[r²SCAN with a full core hole] InGaZnO4 in the amorphous phase, O atom (neighbours Ga at 1.85 Å (which has 4 O), Ga at 1.89 Å (4 O), In at 2.15 Å (6 O); 2.51 Å from the defect) at an O vacancy (charge +2; the missing O was bonded to 2 Ga and 1 Zn; nearest metals Zn at 1.6 Å, Ga at 2.3 Å, Ga at 2.3 Å, Ga at 2.6 Å and Ga at 3.2 Å), spectrum broadened by 1 eV, photon energies calibrated using the experimental ZnO peak (remark: such values missed their lab check; a learned potential made the glass): O K-edge onset energy (σ = 0.25 Mb) = 532.40 eV, normalized first moment of the O K-edge XAS spectrum over 528–548 eV = 538.53 eV, energy position of peak 1 of 2 in the O K-edge X-ray absorption near-edge structure = 534.3 eV, energy of the 2nd of 2 maxima in the oxygen K-edge X-ray absorption spectrum = 539.9 eV
[r²SCAN+rVV10] H-terminated Ge(111) (one H per surface Ge atom), etch step (*Ge)3GeF + HCl(g) → (*Ge)2GeClF + *GeH (HCl breaking the Ge-Ge back bond), cell area 1.25 nm² (remark: not checked against measurements): ΔE_ads prior to reaction (< 0 when bound) = -0.32 eV, reaction energy from separated reactants to product = 0.12 eV